Formula & Space group & experimental value & Method & Computed E$_{gap}$ [eV] \\
\hline
Co1 Y3 & Pnma & band gap = 0 eV (a metal, no gap) & PBE & 0.00 \\